compound, symmetry, system, method, remark, result
manganese gallium silicide (MnGaSi), "I4/mmm, #139", +1% biaxial strain parallel to (001), r2SCAN, -, out-of-plane strain normal to (001) -0.618 %
FrRbLuInI6, "F-43m, #216", -, HSE06, -, theoretical VBM–CBM gap 3.17 eV
ScSbSeTe2, "C2/m, #12", -, M05-2X, -, theoretical VBM–CBM gap 3.46 eV
Ag2CdGeSe2Te2, "C2, #5", -, SevenNet-0 (machine-learned potential), -, E_f -0.26 eV/atom
intermetallic VWIrAu, "Pmmm, #47", -, r2SCAN, -, electron-phonon coupling constant λ 0.476; mean free path l_e of conduction electrons at 300 K 6.251 nm
lithium iridium selenide (LiIrSe2), "R-3m, #166", "(11-20) biaxial strain, ε_∥ = +3%, ε_⊥ = 0", r2SCAN, doubtful, average ε_∞ 11.00; orientationally averaged refractive index in the long-wavelength limit 3.316
CsRb2InBr2Cl2, P2/m, -, HSE06, -, E_f -1.67 eV/atom
In4S4TeSe, Imm2, -, PBEsol, -, Debye temperature from elastic wave velocities 166.4 K
Ba2YSbO6, "R-3, #148", -, GAM, doubtful, hole eff. mass (directional harmonic avg.) 1.443 m_0
scandium copper manganese germanide (ScCuMnGe2), "I-4m2, #119", in the unit cell of YCuMnGe2, PBEsol+SOC, -, density of states within about 0.2 eV of the Fermi energy 0.596 states/eV per atom; largest atomic spin magnetic moment 2.895 Bohr magnetons; maximum absolute local orbital moment 0.013 Bohr magnetons
BaSr2ZnSi2O8, "P-3m1, #164", "(11-20) biaxial strain, ε_∥ = -2.25%, ε_⊥ = 0", PBEsol, without LO-TO splitting, ω_max(Γ) 1033 cm-1
ScAgGa, P-6m2, +1.5% uniaxial strain along [1-100], r2SCAN, -, a 4.510 Å; c 3.182 Å; theoretical density 6.658 g/cm3; mean nearest-neighbour (NN) spacing 2.732 Å; shortest Ga–X distance (X in the first shell) 2.585 Å; largest Ga–ligand distance in the first coordination shell 2.605 Å